DFT results

Q: What does r2SCAN give for MgIr7 in Fm-3m, cubic?
A: The G-modulus is 186 GPa, the Young's modulus E is 468 GPa, the Poisson's ratio σ is 0.26, the ρ is 19.9 g cm⁻³, the bulk modulus under hydrostatic loading is 323 GPa and the Ranganathan–Ostoja-Starzewski anisotropy index is 0.37.